Calculated properties

Calculations on rhombohedral GeSc2Te4 (R3m) with r2SCAN+rVV10 yield a cell parameter a of 4.089 angstrom, a c-axis length of 42.66 angstrom, a ρ_calc of 5.428 g/cc, a mean nearest-neighbor separation of 2.847 angstrom and a shortest Sc nearest-neighbor distance of 2.830 angstrom.
With PBEsol+DMFT, we obtain for CoPtSi (P4/nmm) (-0.75% uniaxial strain along [001]) a long-time d-shell moment in the paramagnet (maximum over sites) of 0.222 μB, a max. instantaneous d moment of 1.356 μB and a quasiparticle mass enhancement of 1.367.